Computed values

RPBE//rev-vdW-DF2 run on the reaction Mo(CH2CHCH2)Cp(CO)2(g) + 14/3 O3(g) → Mo(s) + 6 CO2(g) + 4 CO(g) + 5 H2(g) (remark: this method missed its lab check, putting depositions too far uphill) finished: ΔE_el for the reaction = -30.69 eV, Gibbs free energy change at 200 °C for gaseous reactants and products each at 1 bar = -37.54 eV, Gibbs free energy change at 300 °C for gaseous reactants and products each at 1 bar = -38.79 eV, Gibbs free energy change at 400 °C for gaseous reactants and products each at 1 bar = -40.03 eV